First-principles data

Formula, Symmetry, System, Method, Thermopower at 300 K for electron doping of 10²⁰ cm⁻³ in the DOS scattering model [μV/K], Seebeck coefficient at 300 K and a hole concentration of 10²⁰ cm⁻³ (scattering rate proportional to the DOS) [μV/K]
ordered Sn₀.₅Ge₀.₅I₂, P2₁, "temperature: 300, doping: 20", scattering in proportion to the density of states in r²SCAN with spin-orbit coupling, -179, 121
RbAcO2, R-3m, "temperature: 300, doping: 20", scattering in proportion to the density of states in r²SCAN with spin-orbit coupling, -19, 183
KBaP, F-43m, "temperature: 300, doping: 20", scattering in proportion to the density of states in r²SCAN with spin-orbit coupling, -52, 284
NaGeAs, R3m, "temperature: 300, doping: 20", scattering in proportion to the density of states in r²SCAN with spin-orbit coupling, -86, 121
Hg₃Te₂S, Imm2, "temperature: 300, doping: 20", scattering in proportion to the density of states in r²SCAN with spin-orbit coupling, -1, 35
Sr₂CaMgSn₂, P-4m2, "temperature: 300, doping: 20", scattering in proportion to the density of states in r²SCAN with spin-orbit coupling, -111, 25
Li2TbTl, Fm-3m, "temperature: 300, doping: 20", scattering in proportion to the density of states in r²SCAN with spin-orbit coupling, 8, 12
GaAlO₃, R-3, "temperature: 300, doping: 20", scattering in proportion to the density of states in r²SCAN, -29, 282
NaCaBi, P6₃/mmc, "temperature: 300, doping: 20", scattering in proportion to the density of states in r²SCAN with spin-orbit coupling, 13, 15
Li₂TbGa, Fm-3m, "temperature: 300, doping: 20", scattering in proportion to the density of states in r²SCAN with spin-orbit coupling, -23, -12